Relaxed structures from a DFT study of these cases:
- interstitial O in Al6Re (Cmcm)
- interstitial O next to a vacancy of Al in Al6Re (Cmcm)
- interstitial O next to a vacancy of Re in Al6Re (Cmcm)

They can include metastable forms and reference structures, such as a clean host or a free molecule. Learned potentials proposed many of the starting structures, and made any amorphous part.

A periodic cell (Al191ORe32), relaxed in r2SCAN:
224
Lattice="0 13.1501 -8.9985 0 13.1501 8.9985 15.1758 0 8.9985" pbc="T T T"
Al 0.011 12.278 -8.074
Al 1.376 14.538 -6.742
Al 0.012 12.276 -5.404
Al 1.311 9.86 -4.503
Al 2.462 13.139 -4.505
Al 5.095 13.154 -4.531
Al 1.327 16.468 -4.489
Al -0.001 7.451 -3.597
Al 3.781 10.739 -3.594
Al 7.575 14.027 -3.616
Al 3.797 17.331 -3.594
Al 0.005 20.599 -3.588
Al 1.375 5.214 -2.259
Al 2.424 8.503 -2.254
Al 5.173 8.506 -2.285
Al 1.376 11.78 -2.261
Al 6.212 11.781 -2.267
Al 2.423 15.069 -2.266
Al 5.167 15.074 -2.262
Re 7.589 16.158 -2.252
Re 0 9.582 -2.246
Al 8.95 11.782 -2.237
Re 3.797 12.871 -2.249
Re 0.004 16.159 -2.245
Al 1.373 18.372 -2.238
Re 3.8 19.462 -2.23
Al 0.012 7.443 -0.909
Al 3.798 10.726 -0.915
Al 0 14.014 -0.911
Al 7.581 14.017 -0.92
Al 3.785 17.303 -0.914
Al 1.326 3.324 -0.007
Al 2.465 6.569 -0.005
Al 5.124 6.6 -0.008
Al 6.255 9.847 -0.007
Al 1.335 9.868 -0.003
Al 8.909 9.853 -0.007
Al 12.707 13.143 -0.001
Al 2.465 13.153 -0.005
Al 5.124 13.152 -0.005
Al 10.048 13.157 -0.002
Al 1.331 16.424 0.005
Al 8.918 16.426 -0.001
Al 6.257 16.461 -0.003
Al 5.123 19.632 0.034
Al 2.469 19.774 0.012
Al 1.267 23.02 0.014
Al 3.756 2.46 0.934
Al 0.003 5.715 0.912
Al 7.576 5.701 0.894
Al 3.792 9 0.91
Al 11.363 8.995 0.908
Al 0 12.287 0.911
Al 7.587 12.277 0.893
Al 3.801 15.576 0.912
Al 11.387 15.565 0.904
Al 0.01 18.859 0.906
Al 7.614 18.861 0.916
Al 3.565 22.16 1.034
Re 3.737 0.344 2.243
Re 7.582 3.561 2.245
Al 5.157 4.653 2.238
Re 3.794 6.861 2.245
Re 11.373 6.854 2.25
Al 1.38 7.947 2.247
Al 6.215 7.944 2.249
Al 8.953 7.941 2.249
Re 0.007 10.147 2.25
Re 7.586 10.145 2.246
Al 5.166 11.231 2.232
Al 10.009 11.227 2.242
Re 3.795 13.431 2.244
Al 6.218 14.519 2.25
Al 8.96 14.515 2.245
Re 7.597 16.713 2.249
Al 10.021 17.801 2.244
Al 2.416 4.675 2.263
Re 15.119 10.142 2.265
Al 2.422 11.235 2.257
Al 12.743 11.233 2.262
Re 11.382 13.431 2.252
Al 1.373 14.517 2.252
Al 13.812 14.512 2.252
Re 0.001 16.718 2.251
Al 2.42 17.817 2.252
Al 5.166 17.79 2.266
Al 12.76 17.799 2.251
Re 3.811 20.003 2.266
Al 1.323 21.076 2.308
Al 6.235 21.133 2.297
Al 9.004 21.067 2.264
Al 2.469 24.361 2.29
Al 3.77 2.43 3.604
Al 0.007 5.71 3.602
Al 7.579 5.698 3.582
Al 3.806 8.992 3.594
Al 11.367 8.989 3.597
Al 0 12.281 3.599
Al 7.592 12.291 3.581
Al 3.8 15.564 3.598
Al 11.386 15.57 3.591
Al 0 18.848 3.603
Al 7.602 18.845 3.598
Al 3.788 22.16 3.616
Al 6.261 23.084 4.42
Al 6.247 3.299 4.498
Al 8.913 3.289 4.495
Al 2.463 6.586 4.508
Al 5.127 6.564 4.491
Al 10.052 6.559 4.497
Al 12.712 6.574 4.498
Al 1.326 9.862 4.503
Al 6.263 9.883 4.495
Al 8.92 9.874 4.498
Al 13.83 9.86 4.513
Al 5.126 13.132 4.491
Al 2.466 13.155 4.496
Al 10.049 13.151 4.502
Al 12.709 13.158 4.509
Al 1.332 16.43 4.498
Al 6.266 16.448 4.501
Al 8.925 16.426 4.499
Al 13.844 16.435 4.503
Al 2.47 19.748 4.504
Al 5.132 19.694 4.497
Al 10.062 19.722 4.505
Al 12.721 19.717 4.505
Al 8.941 22.998 4.517
Al 11.381 4.147 5.411
Al 7.604 7.447 5.385
Al 3.784 10.717 5.419
Al 11.379 10.734 5.401
Al 7.584 14.011 5.417
Al 15.172 14.022 5.401
Al 3.792 17.316 5.398
Al 11.384 17.3 5.41
Al 7.582 20.62 5.37
Al 11.385 23.876 5.405
Al 5.198 8.473 6.648
Al 10.004 1.921 6.741
Al 6.22 5.207 6.735
Al 13.807 5.208 6.747
Re 11.39 6.286 6.744
Al 2.409 8.511 6.74
Al 10.019 8.486 6.728
Al 1.329 11.814 6.715
Al 6.217 11.789 6.741
Al 8.962 11.773 6.729
Re 3.799 12.881 6.736
Al 5.167 15.082 6.732
Re -0.001 16.16 6.75
Re 7.595 16.155 6.748
Al 8.96 18.358 6.744
Re 3.8 19.452 6.746
Al 10.009 21.64 6.742
Al 12.747 21.644 6.743
Re 7.582 22.732 6.742
Re 15.146 22.737 6.742
Re 11.37 26.019 6.744
Al 12.749 1.918 6.757
Al 8.963 5.207 6.758
Al 12.76 8.489 6.756
Re 7.593 9.577 6.757
Al 13.805 11.787 6.751
Re 11.375 12.866 6.759
Al 2.419 15.072 6.757
Al 10.01 15.07 6.76
Al 12.753 15.068 6.755
Al 6.221 18.357 6.753
Al 13.805 18.356 6.752
Re 11.385 19.437 6.752
Al 11.38 4.159 8.1
Al 7.587 7.426 8.075
Al 11.419 10.713 8.083
Al 3.573 10.783 8.053
Al 7.603 14.012 8.107
Al 3.806 17.311 8.083
Al 11.379 17.306 8.098
Al 7.587 20.584 8.067
Al 15.164 20.606 8.095
Al 11.361 23.878 8.09
Al 13.844 3.291 8.999
Al 10.066 6.6 8.992
Al 12.725 6.569 8.996
O 4.73 9.811 8.976
Al 9.024 9.823 8.993
Al 13.86 9.86 8.997
Al 2.457 13.141 9.007
Al 10.046 13.135 9.018
Al 12.712 13.153 9.001
Al 5.089 13.266 8.998
Al 6.246 16.4 8.997
Al 8.912 16.439 8.998
Al 13.845 16.436 9.001
Al 10.045 19.726 8.996
Al 12.709 19.724 9
Al 13.813 23.021 8.997
Al 6.475 9.927 9.063
Al 11.437 8.993 9.921
Al 11.376 15.566 9.901
Al 7.476 12.287 9.981
Re 7.735 10.1 11.25
Al 8.94 14.498 11.247
Al 10.004 17.801 11.241
Al 12.751 17.806 11.244
Al 13.775 21.095 11.245
Re 15.174 3.575 11.25
Re 11.405 6.846 11.251
Al 13.82 7.939 11.255
Al 10.037 11.237 11.263
Al 12.759 11.228 11.252
Re 11.388 13.437 11.251
Al 6.169 14.522 11.272
Al 13.806 14.519 11.25
Al 11.399 8.981 12.604
Al 7.513 12.246 12.582
Al 11.374 15.576 12.586
Al 13.845 9.86 13.496
Al 10.042 13.155 13.489
Al 12.708 13.156 13.498
Al 13.842 16.436 13.498
Al 15.17 14.026 14.402
Al 13.78 11.782 15.748
Al 15.168 14.02 17.099

A periodic cell (Al191ORe32), relaxed in r2SCAN:
224
Lattice="0 13.1501 -8.9985 0 13.1501 8.9985 15.1758 0 8.9985" pbc="T T T"
Al 1.37 14.553 -6.749
Al 1.326 9.881 -4.488
Al 2.469 13.111 -4.499
Al 5.083 13.153 -4.529
Al 1.324 16.491 -4.489
Al 0.002 7.446 -3.593
Al 0.003 14.015 -3.585
Al 7.572 14.016 -3.62
Al 3.801 17.325 -3.582
Al 0.004 20.595 -3.591
Al 3.779 10.71 -3.532
Al 1.373 5.217 -2.263
Al 5.185 8.5 -2.258
Al 6.213 11.779 -2.255
Al 2.426 15.074 -2.255
Al 5.166 15.072 -2.26
Re 7.588 16.154 -2.255
Al 2.418 8.498 -2.219
Re -0.001 9.582 -2.249
Al 1.372 11.787 -2.238
Al 8.955 11.778 -2.232
Re 3.797 12.875 -2.231
Re 0.003 16.156 -2.249
Al 1.373 18.367 -2.236
Re 3.8 19.461 -2.233
Re -0.001 22.732 -2.25
Al 0.004 7.445 -0.908
Al 3.797 10.737 -0.885
Al 7.584 14.012 -0.923
Al 3.793 17.311 -0.902
Al 0.002 20.596 -0.906
Al 1.324 3.341 -0.01
Al 2.462 6.572 -0.005
Al 5.126 6.589 -0.006
Al 1.329 9.863 0.003
Al 6.261 9.851 0.001
Al 8.92 9.859 -0.001
Al 2.463 13.158 0.003
Al 5.128 13.154 0.003
Al 10.049 13.155 -0.003
Al 12.706 13.159 -0.01
Al 1.33 16.435 0.002
Al 6.262 16.443 -0.003
Al 8.923 16.422 -0.004
Al 2.472 19.73 0.012
Al 5.136 19.679 0.014
Al 1.326 23.031 -0.011
Al 3.762 2.461 0.908
Al 0 5.715 0.906
Al 7.581 5.707 0.906
Al 3.793 8.988 0.908
Al 11.382 8.992 0.905
Al 7.59 12.282 0.905
Al 15.158 12.292 0.909
Al 3.798 15.57 0.906
Al 11.385 15.567 0.906
Al 7.604 18.844 0.903
Al 0.004 18.858 0.905
Al 3.851 22.139 0.897
Re 3.726 0.385 2.25
Re 7.582 3.565 2.25
Al 2.415 4.677 2.25
Al 5.156 4.657 2.25
Re 3.795 6.86 2.25
Re 11.381 6.855 2.25
Al 1.374 7.945 2.25
Al 6.219 7.943 2.25
Al 8.96 7.943 2.25
Re 0.003 10.148 2.25
Re 7.589 10.144 2.25
Re 15.164 10.155 2.25
Al 2.422 11.235 2.25
Al 5.169 11.231 2.25
Al 10.009 11.23 2.25
Al 12.747 11.228 2.25
Re 3.795 13.433 2.25
Re 11.384 13.429 2.25
Al 1.37 14.519 2.25
Al 6.221 14.517 2.25
Al 8.962 14.51 2.25
Al 13.808 14.52 2.25
Re 7.6 16.709 2.25
Al 2.42 17.799 2.25
Al 5.178 17.789 2.25
Al 10.018 17.801 2.25
Al 12.755 17.801 2.25
Re 3.811 19.977 2.25
Al 1.382 21.104 2.25
Al 6.24 21.112 2.25
Al 8.995 21.072 2.25
O 3.74 23.319 2.25
Al 2.396 24.48 2.25
Al 3.762 2.461 3.591
Al 0 5.715 3.593
Al 7.581 5.707 3.593
Al 3.793 8.988 3.591
Al 11.382 8.992 3.594
Al 7.59 12.282 3.595
Al 15.158 12.292 3.59
Al 3.798 15.57 3.593
Al 11.385 15.567 3.593
Al 7.604 18.844 3.596
Al 0.004 18.858 3.594
Al 3.851 22.139 3.602
Al 6.248 3.294 4.498
Al 8.912 3.289 4.496
Al 2.462 6.572 4.504
Al 5.126 6.589 4.505
Al 10.051 6.57 4.499
Al 12.715 6.576 4.498
Al 1.329 9.863 4.497
Al 6.261 9.851 4.499
Al 8.92 9.859 4.5
Al 13.844 9.862 4.501
Al 2.463 13.158 4.496
Al 5.128 13.154 4.496
Al 10.049 13.155 4.502
Al 12.706 13.159 4.51
Al 1.33 16.435 4.498
Al 6.262 16.443 4.503
Al 8.923 16.422 4.503
Al 13.842 16.432 4.502
Al 2.472 19.73 4.487
Al 5.136 19.679 4.485
Al 10.062 19.725 4.505
Al 12.719 19.723 4.505
Al 8.939 22.998 4.509
Al 6.28 23.073 4.453
Al 11.379 4.154 5.402
Al 7.594 7.436 5.418
Al 3.797 10.737 5.384
Al 11.381 10.732 5.403
Al 7.584 14.012 5.422
Al 3.793 17.311 5.402
Al 11.384 17.302 5.407
Al 7.589 20.606 5.385
Al 11.39 23.869 5.41
Al 10.003 1.918 6.735
Al 12.75 1.917 6.747
Al 6.224 5.211 6.746
Al 13.805 5.205 6.745
Re 11.387 6.288 6.745
Al 2.418 8.498 6.719
Al 12.756 8.493 6.75
Re 7.592 9.579 6.749
Al 1.372 11.787 6.737
Al 8.955 11.778 6.731
Re 3.797 12.875 6.73
Re 0.003 16.156 6.748
Al 8.962 18.355 6.742
Re 3.8 19.461 6.732
Al 10.014 21.639 6.745
Al 12.756 21.643 6.748
Re 7.592 22.729 6.749
Re 11.37 26.016 6.74
Al 8.962 5.205 6.756
Al 5.185 8.5 6.758
Al 10.014 8.489 6.752
Al 6.213 11.779 6.754
Al 13.799 11.784 6.754
Re 11.37 12.866 6.758
Al 2.426 15.074 6.754
Al 5.166 15.072 6.759
Al 10.003 15.068 6.762
Al 12.75 15.067 6.751
Re 7.588 16.154 6.754
Al 6.224 18.361 6.752
Al 13.805 18.356 6.753
Re 11.387 19.438 6.753
Al 3.779 10.71 8.032
Al 11.384 4.152 8.091
Al 7.589 7.456 8.112
Al 11.39 10.719 8.088
Al 0.003 14.015 8.085
Al 7.572 14.016 8.119
Al 15.172 14.021 8.097
Al 3.801 17.325 8.081
Al 11.379 17.304 8.096
Al 7.594 20.586 8.08
Al 11.381 23.882 8.095
Al 13.842 3.282 8.996
Al 10.062 6.575 8.993
Al 12.719 6.573 8.993
Al 8.939 9.848 8.989
Al 6.28 9.923 9.044
Al 13.848 9.862 8.996
Al 2.469 13.111 8.998
Al 10.035 13.145 9.012
Al 12.704 13.15 9.001
Al 5.083 13.153 9.028
Al 6.248 16.444 8.999
Al 8.912 16.439 9.002
Al 13.842 16.438 8.999
Al 10.051 19.72 8.999
Al 12.715 19.726 9
Al 13.844 23.012 8.997
Al 11.4 8.989 9.904
Al 7.485 12.25 9.941
Al 15.17 12.285 9.907
Al 11.372 15.568 9.905
Re 15.167 3.581 11.248
Re 11.397 6.849 11.248
Al 13.81 7.946 11.248
Re 7.707 10.093 11.248
Al 10.02 11.228 11.248
Al 12.749 11.224 11.248
Re 11.378 13.432 11.248
Al 6.165 14.523 11.248
Al 8.934 14.498 11.248
Al 13.801 14.519 11.248
Re 15.172 16.719 11.248
Al 10.006 17.804 11.248
Al 12.751 17.805 11.248
Al 13.806 21.097 11.248
Al 11.4 8.989 12.592
Al 7.485 12.25 12.555
Al 15.17 12.285 12.59
Al 11.372 15.568 12.591
Al 13.848 9.862 13.501
Al 10.035 13.145 13.484
Al 12.704 13.15 13.495
Al 13.842 16.438 13.497
Al 15.172 14.021 14.399
Al 13.799 11.784 15.742

A periodic cell (Al191ORe32), relaxed in r2SCAN:
224
Lattice="0 13.1501 -8.9985 0 13.1501 8.9985 15.1758 0 8.9985" pbc="T T T"
Al 0.025 12.282 -8.082
Al 1.367 14.55 -6.749
Al 0.025 12.282 -5.416
Al 1.325 9.865 -4.511
Al 2.464 13.13 -4.509
Al 5.084 13.17 -4.524
Al 1.321 16.489 -4.487
Al 3.786 10.721 -3.592
Al 3.808 17.313 -3.577
Al 0.008 20.594 -3.585
Al 7.578 13.992 -3.549
Al 1.373 5.214 -2.267
Al 2.421 8.499 -2.254
Al 5.168 8.503 -2.273
Al 1.372 11.78 -2.266
Re 3.795 12.863 -2.252
Al 2.421 15.068 -2.258
Al 6.202 11.771 -2.244
Al 8.961 11.773 -2.217
Al 5.163 15.069 -2.241
Re 0 16.155 -2.249
Re 7.585 16.161 -2.237
Al 1.373 18.364 -2.233
Re 3.797 19.449 -2.242
Al 0.008 7.443 -0.914
Al 3.788 10.725 -0.912
Al 7.584 14.024 -0.888
Al 3.789 17.318 -0.89
Al 1.321 3.339 -0.012
Al 2.46 6.573 -0.006
Al 5.119 6.602 -0.007
Al 1.329 9.861 -0.005
Al 6.254 9.856 -0.005
Al 8.916 9.854 -0.002
Al 5.121 13.142 0.001
Al 10.053 13.147 0.003
Al 12.714 13.147 -0.004
Al 2.46 13.152 -0.005
Al 1.332 16.426 0.001
Al 6.254 16.443 0.003
Al 8.921 16.435 0.004
Al 5.123 19.714 0.009
Al 2.467 19.759 0.005
Al 1.325 23.015 0.012
Al 3.739 2.462 0.909
Al 7.582 5.72 0.9
Al 3.792 9 0.908
Al 11.379 8.992 0.906
Al 7.588 12.268 0.905
Al 3.795 15.567 0.906
Al 11.383 15.565 0.907
Al 7.595 18.845 0.905
Al 0.008 18.858 0.907
Al 3.799 22.174 0.933
Re 3.722 0.373 2.25
Re 7.583 3.6 2.25
Al 2.409 4.686 2.25
Al 5.153 4.666 2.25
Re 3.792 6.868 2.25
Re 11.381 6.856 2.25
Al 1.374 7.947 2.25
Al 6.214 7.945 2.25
Al 8.957 7.941 2.25
Re 0.003 10.147 2.25
Re 7.586 10.138 2.25
Re 15.16 10.145 2.25
Al 2.418 11.235 2.25
Al 5.164 11.227 2.25
Al 10.013 11.222 2.25
Al 12.759 11.233 2.25
Re 3.793 13.43 2.25
Re 11.383 13.427 2.25
Al 1.374 14.518 2.25
Al 6.215 14.513 2.25
Al 8.961 14.512 2.25
Al 13.812 14.512 2.25
Re 0.002 16.719 2.25
Re 7.59 16.71 2.25
Al 2.423 17.81 2.25
Al 5.162 17.8 2.25
Al 10.017 17.8 2.25
Al 12.755 17.798 2.25
Re 3.797 20.005 2.25
Al 8.997 21.044 2.25
Al 1.373 21.107 2.25
Al 6.213 21.105 2.25
Al 2.542 24.353 2.25
Al 3.739 2.462 3.59
Al 7.582 5.72 3.599
Al 3.792 9 3.591
Al 11.379 8.992 3.593
Al 7.588 12.268 3.595
Al 3.795 15.567 3.593
Al 11.383 15.565 3.592
Al 7.595 18.845 3.594
Al 0.008 18.858 3.593
Al 3.799 22.174 3.567
Al 6.256 23.015 4.428
Al 6.254 3.261 4.499
Al 8.904 3.254 4.5
Al 2.46 6.573 4.506
Al 5.119 6.602 4.506
Al 10.051 6.591 4.501
Al 12.714 6.568 4.497
Al 1.329 9.861 4.504
Al 6.254 9.856 4.504
Al 8.916 9.854 4.501
Al 13.842 9.868 4.501
Al 5.121 13.142 4.498
Al 10.053 13.147 4.496
Al 12.714 13.147 4.503
Al 2.46 13.152 4.505
Al 1.332 16.426 4.498
Al 6.254 16.443 4.496
Al 8.921 16.435 4.495
Al 13.841 16.431 4.501
Al 5.123 19.714 4.49
Al 10.061 19.725 4.504
Al 12.72 19.726 4.506
Al 2.467 19.759 4.495
Al 8.94 22.951 4.504
Al 11.367 4.152 5.406
Al 7.584 7.444 5.424
Al 15.169 7.45 5.398
Al 3.788 10.725 5.412
Al 11.382 10.729 5.402
Al 7.584 14.024 5.387
Al 15.168 14.014 5.405
Al 3.789 17.318 5.39
Al 11.382 17.304 5.403
Al 7.581 20.601 5.388
Al 11.385 23.865 5.412
Al 12.751 1.916 6.746
Al 6.218 5.211 6.749
Al 13.804 5.206 6.747
Re 11.383 6.287 6.745
Al 10.013 8.49 6.745
Al 12.756 8.491 6.75
Re 15.173 9.581 6.746
Al 6.202 11.771 6.743
Al 8.961 11.773 6.716
Al 5.163 15.069 6.741
Al 10.004 15.069 6.737
Re 0 16.155 6.749
Re 7.585 16.161 6.736
Al 6.218 18.361 6.748
Al 8.957 18.359 6.746
Re 3.797 19.449 6.742
Al 12.756 21.641 6.748
Re 7.585 22.736 6.737
Re 11.372 26.014 6.744
Al 10.004 1.919 6.761
Al 8.957 5.209 6.751
Al 2.421 8.499 6.754
Al 5.168 8.503 6.772
Re 7.585 9.586 6.761
Al 1.372 11.78 6.765
Al 13.801 11.782 6.751
Re 3.795 12.863 6.751
Re 11.372 12.864 6.754
Al 2.421 15.068 6.757
Al 12.751 15.066 6.751
Al 13.804 18.356 6.751
Re 11.383 19.437 6.753
Al 10.013 21.64 6.752
Re 15.173 22.731 6.751
Al 7.578 13.992 8.048
Al 11.382 4.154 8.095
Al 7.581 7.451 8.11
Al 3.786 10.721 8.091
Al 11.385 10.715 8.085
Al 15.171 14.016 8.091
Al 3.808 17.313 8.077
Al 11.367 17.302 8.092
Al 7.584 20.594 8.074
Al 15.169 20.6 8.1
Al 11.382 23.879 8.096
Al 13.841 3.281 8.997
Al 10.061 6.575 8.993
Al 12.72 6.576 8.992
Al 8.94 9.801 8.993
Al 13.849 9.861 8.993
Al 2.464 13.13 9.008
Al 12.706 13.138 9.001
Al 5.084 13.17 9.024
Al 10.043 13.166 8.991
Al 6.254 16.412 8.998
Al 8.904 16.404 8.998
Al 13.847 16.451 8.995
Al 10.051 19.741 8.997
Al 12.714 19.718 9.001
Al 13.842 23.018 8.997
Al 6.256 9.864 9.07
Al 15.173 5.718 9.905
Al 11.403 8.985 9.904
Al 7.508 12.163 9.865
Al 15.172 12.283 9.905
Al 11.405 15.573 9.902
Re 15.166 3.581 11.248
Re 11.402 6.845 11.248
Al 13.813 7.945 11.248
Re 7.702 10.047 11.248
Al 10.02 11.217 11.248
Al 12.751 11.225 11.248
O 7.554 13.418 11.248
Re 11.378 13.436 11.248
Al 13.81 14.515 11.248
Al 6.1 14.602 11.248
Al 9.012 14.593 11.248
Al 10.008 17.808 11.248
Al 12.757 17.811 11.248
Al 13.802 21.093 11.248
Al 15.173 5.718 12.592
Al 11.403 8.985 12.592
Al 7.508 12.163 12.632
Al 15.172 12.283 12.591
Al 11.405 15.573 12.594
Al 13.849 9.861 13.503
Al 12.706 13.138 13.496
Al 10.043 13.166 13.505
Al 13.847 16.451 13.501
Al 15.171 14.016 14.406
Al 13.801 11.782 15.745
Al 15.168 14.014 17.091

A periodic cell (Al192ORe31), relaxed in r2SCAN:
224
Lattice="0 13.1501 -8.9985 0 13.1501 8.9985 15.1758 0 8.9985" pbc="T T T"
Al 0.032 12.296 -8.081
Al 1.387 14.521 -6.748
Al 0.033 12.303 -5.435
Al 1.327 9.871 -4.517
Al 2.407 13.132 -4.493
Al 1.31 16.484 -4.502
Al 5.188 13.052 -4.434
Al 3.785 10.764 -3.65
Al 3.852 17.343 -3.662
Al 0.01 20.599 -3.594
Al 7.702 13.899 -3.439
Al 2.42 8.504 -2.254
Re 0.002 9.587 -2.26
Re 3.791 12.877 -2.276
Re 7.559 16.135 -2.282
Re 0.015 16.155 -2.262
Al 1.379 18.367 -2.257
Al 1.372 5.216 -2.239
Al 5.16 8.505 -2.242
Al 1.365 11.786 -2.214
Al 6.23 11.778 -2.18
Al 8.98 11.756 -2.182
Al 2.431 15.085 -2.244
Re 3.796 19.458 -2.247
Re 0.005 22.735 -2.244
Al 5.162 15.068 -2.099
Al 3.783 10.72 -0.939
Al 0.001 14.042 -0.868
Al 3.78 17.308 -0.934
Al 7.589 14.084 -0.79
Al 1.327 3.239 0.007
Al 2.459 6.612 -0.009
Al 5.125 6.568 -0.002
Al 1.337 9.847 -0.002
Al 8.92 9.834 0.008
Al 6.248 9.86 0.007
Al 5.115 13.107 0.014
Al 12.71 13.143 0.006
Al 2.464 13.154 0
Al 10.051 13.156 0.003
Al 1.34 16.441 0.001
Al 6.251 16.511 -0.004
Al 8.917 16.47 -0.016
Al 2.459 19.714 -0.001
Al 5.131 19.681 0.002
Al 1.324 23.002 0.011
Al 3.754 2.295 0.826
Al 7.602 5.742 0.926
Al 3.798 8.989 0.907
Al 11.385 8.99 0.909
Al 7.593 12.238 0.893
Al 0.002 12.263 0.898
Al 3.807 15.562 0.895
Al 11.37 15.565 0.899
Al 7.598 18.871 0.924
Al 3.799 22.106 0.853
Re 7.614 3.597 2.232
Al 2.389 4.672 2.199
Re 0.002 10.136 2.247
Re 15.167 10.143 2.246
Al 2.421 11.227 2.241
Al 12.754 11.236 2.248
Re 11.367 13.43 2.249
Al 6.216 14.509 2.236
Al 8.951 14.514 2.241
Al 13.79 14.521 2.249
Re 0.003 16.719 2.248
Re 7.584 16.716 2.244
Al 2.428 17.806 2.245
Al 12.747 17.803 2.242
Re 3.792 20.021 2.249
Al 1.372 21.104 2.248
Al 6.217 21.094 2.24
Al 2.409 24.495 2.223
Al 5.195 4.667 2.302
Re 3.793 6.839 2.25
Re 11.387 6.856 2.251
Al 1.371 7.935 2.26
Al 6.215 7.939 2.252
Al 8.961 7.941 2.268
Re 7.586 10.135 2.259
Al 5.165 11.222 2.271
Al 10.01 11.221 2.253
Re 3.795 13.424 2.255
Al 1.373 14.513 2.257
Al 5.156 17.805 2.266
Al 10.009 17.801 2.252
Al 8.966 21.082 2.259
Al 5.197 24.458 2.266
Al 3.606 2.389 3.49
Al 7.594 5.702 3.622
Al 3.785 8.998 3.602
Al 11.384 8.989 3.6
Al 0 12.262 3.594
Al 7.587 12.27 3.594
Al 3.788 15.559 3.606
Al 11.371 15.57 3.588
Al 7.585 18.844 3.605
Al 3.789 22.148 3.585
O 5.226 1.531 3.666
Al 6.219 3.159 4.435
Al 8.886 3.258 4.49
Al 2.459 6.571 4.501
Al 5.124 6.644 4.511
Al 10.053 6.589 4.502
Al 12.716 6.572 4.499
Al 6.244 9.848 4.511
Al 1.34 9.871 4.503
Al 8.917 9.865 4.509
Al 13.844 9.869 4.499
Al 2.469 13.121 4.505
Al 5.122 13.141 4.51
Al 10.045 13.153 4.5
Al 12.707 13.151 4.496
Al 6.251 16.44 4.493
Al 8.917 16.446 4.501
Al 13.84 16.418 4.496
Al 1.334 16.469 4.497
Al 2.458 19.716 4.496
Al 5.125 19.744 4.498
Al 10.052 19.717 4.499
Al 12.713 19.735 4.5
Al 6.261 22.983 4.49
Al 8.924 23.025 4.506
Al 11.367 4.162 5.396
Al 15.173 7.446 5.398
Al 7.591 7.462 5.408
Al 11.379 10.736 5.404
Al 0.006 14.048 5.352
Al 7.589 14.032 5.38
Al 3.798 17.323 5.406
Al 11.384 17.309 5.403
Al 7.598 20.6 5.392
Al 11.39 23.875 5.412
Al 3.799 10.712 5.484
Al 15.131 13.984 5.46
Al 12.752 1.927 6.731
Al 6.212 5.212 6.711
Al 8.946 5.199 6.737
Al 13.804 5.209 6.747
Re 11.377 6.294 6.746
Al 2.426 8.509 6.748
Al 12.752 8.497 6.739
Al 1.367 11.789 6.736
Al 6.217 11.791 6.75
Al 8.963 11.78 6.727
Al 2.42 15.087 6.695
Al 5.163 15.093 6.722
Al 10.009 15.077 6.747
Al 6.212 18.367 6.73
Al 8.956 18.359 6.743
Al 13.81 18.359 6.749
Re 11.384 19.444 6.748
Re 3.791 19.458 6.744
Al 10.013 21.646 6.741
Re 7.585 22.729 6.748
Al 10.014 1.93 6.769
Al 5.158 8.513 6.772
Al 10.008 8.499 6.758
Re 7.581 9.59 6.766
Al 13.798 11.777 6.779
Re 3.796 12.89 6.784
Re 11.382 12.873 6.751
Al 12.752 15.078 6.764
Re 0.007 16.156 6.755
Re 7.575 16.157 6.753
Al 12.757 21.645 6.755
Re 11.39 26.019 6.753
Al 11.383 4.164 8.093
Al 7.585 7.436 8.09
Al 15.171 7.452 8.086
Al 11.383 10.734 8.097
Al 7.621 13.997 8.053
Al 3.784 17.339 8.126
Al 11.382 17.313 8.096
Al 7.582 20.587 8.075
Al 15.174 20.593 8.091
Al 11.385 23.881 8.102
Al 3.789 10.83 8.221
Al 13.842 3.272 8.996
Al 10.045 6.572 8.994
Al 12.708 6.581 8.993
Al 6.266 9.86 9.021
Al 8.924 9.859 8.999
Al 13.843 9.854 8.994
Al 10.053 13.145 9.005
Al 2.402 13.172 8.993
Al 5.145 13.166 9.031
Al 12.717 13.153 9
Al 8.915 16.44 8.989
Al 6.238 16.476 9.005
Al 13.849 16.453 8.992
Al 10.052 19.739 8.998
Al 12.716 19.726 8.997
Al 13.843 23.015 8.996
Al 15.163 5.7 9.883
Al 11.381 8.985 9.9
Al 7.547 12.289 9.936
Al 11.386 15.568 9.9
Al 15.174 18.856 9.9
Al 6.268 14.563 11.107
Re 15.164 3.572 11.245
Re 11.38 6.85 11.247
Al 13.803 7.939 11.239
Re 7.606 10.126 11.25
Al 10.011 11.231 11.242
Al 12.753 11.219 11.247
Re 11.394 13.43 11.248
Al 13.811 14.518 11.247
Al 12.755 17.805 11.245
Al 13.804 21.091 11.248
Al 8.982 14.535 11.259
Al 10.023 17.81 11.254
Al 15.156 5.721 12.575
Al 11.382 8.988 12.592
Al 7.56 12.276 12.586
Al 11.385 15.567 12.595
Al 15.173 18.863 12.583
Al 13.847 9.85 13.497
Al 10.066 13.114 13.495
Al 12.72 13.153 13.497
Al 13.843 16.457 13.5
Al 13.799 11.773 15.711
Al 15.126 13.977 17.017
